{"compound": "a-InZnO (In:Zn = 1:5)", "system": "O atom (bonded to 4 Zn; 2.82 Å from the defect) at an O vacancy (charge 0; the missing O was bonded to 4 Zn; nearest metals Zn at 1.7 Å, Zn at 1.8 Å, Zn at 1.9 Å, Zn at 2.1 Å and Zn at 3.2 Å)", "method": "LAK on r²SCAN geometries", "remark": "such values missed their lab check; a learned potential made the glass; it may ionize in a larger cell; the sign means little, as η is near 1", "¹⁷O quadrupole coupling C_Q (eQV_zz/h) [MHz]": 2.13}
{"compound": "a-InGaO (In:Ga = 1:2)", "system": "O atom (bonded to 3 In and 1 Ga; 3.94 Å from the defect) at an O vacancy (charge +2; the missing O was bonded to 2 In and 1 Ga; nearest metals Ga at 2.1 Å, In at 2.2 Å, In at 2.4 Å, Ga at 2.9 Å and Ga at 3.4 Å)", "method": "DFT (r2SCAN)", "remark": "such values missed their lab check; a learned potential made the glass; the sign means little, as η is near 1", "¹⁷O quadrupole coupling C_Q (eQV_zz/h) [MHz]": 1.55, "asymmetry parameter of the nuclear quadrupole interaction": 0.90}
{"compound": "amorphous In-Ga oxide (In:Ga = 1:1)", "system": "O atom (bonded to 2 In and 1 Ga; 2.49 Å from the defect) at an O vacancy with one H 3.0 Å away (charge +1; as H on metal; the missing O was bonded to 2 In and 2 Ga; the metals nearest to the vacant site are In at 2.2 Å, Ga at 2.4 Å, Ga at 2.4 Å, In at 2.8 Å and Ga at 3.4 Å)", "method": "HSE06 on r²SCAN geometries", "remark": "such values missed their lab check; a learned potential made the glass", "¹⁷O quadrupole coupling C_Q (eQV_zz/h) [MHz]": 5.56}
{"compound": "amorphous multicomponent oxide with In, Ga and Zn cations in a mole ratio of 1:4:1", "system": "O atom (bonded to 1 In, 1 Ga and 1 Zn; 3.14 Å from the defect) at interstitial H (charge -1; as a hydroxyl; nearest metals Zn at 2.3 Å, Ga at 2.3 Å, In at 2.5 Å, Ga at 2.8 Å and Ga at 3.0 Å)", "method": "DFT (r2SCAN)", "remark": "such values missed their lab check; a learned potential made the glass; metals trap two of the electrons, and in HSE06 such forms are almost never as stable as charge +1; the sign means little, as η is near 1", "¹⁷O quadrupole coupling C_Q (eQV_zz/h) [MHz]": -4.16, "asymmetry parameter of the nuclear quadrupole interaction": 0.92}
{"compound": "amorphous Ga-Zn oxide (Ga:Zn = 5:1)", "system": "O atom (bonded to 1 Ga and 3 Zn at 1.84 to 2.16 Å), defect-free, quenched sample 6", "method": "DFT (r2SCAN)", "remark": "such values missed their lab check; a learned potential made the glass", "¹⁷O quadrupole coupling C_Q (eQV_zz/h) [MHz]": -2.67, "asymmetry parameter of the nuclear quadrupole interaction": 0.82}
{"compound": "amorphous In-Ga-Zn oxide (In:Ga:Zn = 1:3:2)", "system": "O atom (bonded to 1 In and 2 Ga; 3.04 Å from the defect) at an O vacancy with one H 2.2 Å away (charge -1; as H on metal; the missing O was bonded to 3 Ga; the metals nearest to the vacant site are Ga at 1.6 Å, Ga at 1.6 Å, Ga at 2.5 Å, Ga at 3.2 Å and Ga at 3.3 Å)", "method": "LAK on r²SCAN geometries", "remark": "such values missed their lab check; a learned potential made the glass; metals trap two of the electrons, and in HSE06 such forms are almost never as stable as charge +1", "¹⁷O quadrupole coupling C_Q (eQV_zz/h) [MHz]": 5.57}
{"compound": "a-GaZnO (Ga:Zn = 2:1)", "system": "O atom (bonded to 2 Ga and 1 Zn; 3.44 Å from the defect) at interstitial H (charge -1; as H on metal; nearest metals Ga at 1.6 Å, Ga at 2.7 Å, Zn at 2.8 Å, Zn at 3.0 Å and Ga at 3.0 Å)", "method": "DFT (r2SCAN)", "remark": "such values missed their lab check; a learned potential made the glass; usually not the lowest form at this charge; includes a lasting rearrangement of the glass", "¹⁷O quadrupole coupling C_Q (eQV_zz/h) [MHz]": 5.60, "asymmetry parameter of the nuclear quadrupole interaction": 0.33}
{"compound": "a-InZnO (In:Zn = 1:1)", "system": "O atom (bonded to 2 In and 2 Zn; 3.10 Å from the defect) at an O vacancy holding one H (charge +1; as H on metal; the missing O was bonded to 2 In and 2 Zn; nearest metals Zn at 1.9 Å, In at 2.1 Å, In at 2.2 Å, Zn at 2.3 Å and Zn at 3.0 Å)", "method": "DFT (r2SCAN)", "remark": "such values missed their lab check; a learned potential made the glass", "¹⁷O quadrupole coupling C_Q (eQV_zz/h) [MHz]": 1.79, "asymmetry parameter of the nuclear quadrupole interaction": 0.74}
{"compound": "amorphous In2O3", "system": "O atom (bonded to 3 In; 3.95 Å from the defect) at an O vacancy (charge +2; the missing O was bonded to 3 In; nearest metals In at 2.3 Å, In at 2.4 Å, In at 3.3 Å, In at 3.4 Å and In at 4.0 Å)", "method": "DFT (r2SCAN)", "remark": "such values missed their lab check; a learned potential made the glass; includes a lasting rearrangement of the glass", "¹⁷O quadrupole coupling C_Q (eQV_zz/h) [MHz]": 5.46, "asymmetry parameter of the nuclear quadrupole interaction": 0.43}
{"compound": "amorphous multicomponent oxide with In, Ga and Zn cations in a mole ratio of 2:3:1", "system": "O atom (bonded to 1 In, 2 Ga and 1 Zn; 2.70 Å from the defect) at an O vacancy with one H 6.0 Å away (charge -1; as H on metal; the missing O was bonded to 1 In and 2 Ga; the metals nearest to the vacant site are In at 2.0 Å, Zn at 2.3 Å, Ga at 2.5 Å, Ga at 3.0 Å and In at 3.1 Å)", "method": "LAK on r²SCAN geometries", "remark": "such values missed their lab check; a learned potential made the glass; it may ionize in a larger cell; metals trap two of the electrons, and in HSE06 such forms are almost never as stable as charge +1", "¹⁷O quadrupole coupling C_Q (eQV_zz/h) [MHz]": 1.70}
{"compound": "a-InGaO (In:Ga = 1:5)", "system": "O atom (bonded to 1 In and 3 Ga; 2.98 Å from the defect) at an O vacancy with two H 4.0 and 5.8 Å away (charge +2; as one H on metal and a hydroxyl; the missing O was bonded to 3 Ga; the metals nearest to the vacant site are Ga at 2.1 Å, Ga at 2.2 Å, Ga at 2.6 Å, Ga at 2.8 Å and Ga at 3.0 Å)", "method": "HSE06 on r²SCAN geometries", "remark": "such values missed their lab check; a learned potential made the glass; includes a lasting rearrangement of the glass", "¹⁷O quadrupole coupling C_Q (eQV_zz/h) [MHz]": 3.32}
{"compound": "amorphous In-Ga-Zn oxide (In:Ga:Zn = 1:2:1)", "system": "O atom (bonded to 2 In, 1 Ga and 1 Zn; 2.75 Å from the defect) at an O vacancy holding one H (charge +1; as H on metal; the missing O was bonded to 1 In and 2 Zn; nearest metals Zn at 1.9 Å, In at 1.9 Å, Zn at 1.9 Å, Ga at 3.5 Å and Ga at 3.7 Å)", "method": "DFT (r2SCAN)", "remark": "such values missed their lab check; a learned potential made the glass; includes a lasting rearrangement of the glass", "¹⁷O quadrupole coupling C_Q (eQV_zz/h) [MHz]": -1.70, "asymmetry parameter of the nuclear quadrupole interaction": 0.60}
{"compound": "amorphous multicomponent oxide with In, Ga and Zn cations in a mole ratio of 3:2:1", "system": "O atom (bonded to 3 In; 3.10 Å from the defect) at an O vacancy with one H 2.8 Å away (charge -1; as H on metal; the missing O was bonded to 4 In; the metals nearest to the vacant site are In at 1.7 Å, In at 2.0 Å, In at 2.2 Å, In at 2.4 Å and Ga at 3.4 Å)", "method": "LAK on r²SCAN geometries", "remark": "such values missed their lab check; a learned potential made the glass; it may ionize in a larger cell; metals trap two of the electrons, and in HSE06 such forms are almost never as stable as charge +1; the sign means little, as η is near 1", "¹⁷O quadrupole coupling C_Q (eQV_zz/h) [MHz]": -4.83}
{"compound": "amorphous multicomponent oxide with In, Ga and Zn cations in a mole ratio of 2:1:2", "system": "O atom (bonded to 1 In, 2 Ga and 1 Zn; 3.33 Å from the defect) at an O vacancy (charge +2; the missing O was bonded to 2 In and 1 Ga; nearest metals Ga at 2.0 Å, In at 2.4 Å, In at 2.4 Å, Zn at 3.1 Å and Ga at 3.3 Å)", "method": "HSE06 on r²SCAN geometries", "remark": "such values missed their lab check; a learned potential made the glass", "¹⁷O quadrupole coupling C_Q (eQV_zz/h) [MHz]": 1.35}
{"compound": "amorphous multicomponent oxide with In, Ga and Zn cations in a mole ratio of 10:1:1", "system": "O atom (bonded to 2 In and 1 Zn; 3.81 Å from the defect) at an O vacancy with one H 2.5 Å away (charge -1; as H on metal; the missing O was bonded to 2 In and 1 Ga; the metals nearest to the vacant site are In at 1.4 Å, Ga at 1.6 Å, In at 2.2 Å, In at 3.2 Å and In at 3.5 Å)", "method": "LAK on r²SCAN geometries", "remark": "such values missed their lab check; a learned potential made the glass; metals trap two of the electrons, and in HSE06 such forms are almost never as stable as charge +1", "¹⁷O quadrupole coupling C_Q (eQV_zz/h) [MHz]": 3.29}
{"compound": "a-InZnO (In:Zn = 1:2)", "system": "O atom (bonded to 2 In and 2 Zn at 1.92 to 2.18 Å), defect-free quenched configuration #6", "method": "DFT (r2SCAN)", "remark": "such values missed their lab check; a learned potential made the glass; the sign means little, as η is near 1", "¹⁷O quadrupole coupling C_Q (eQV_zz/h) [MHz]": -1.26, "asymmetry parameter of the nuclear quadrupole interaction": 0.95}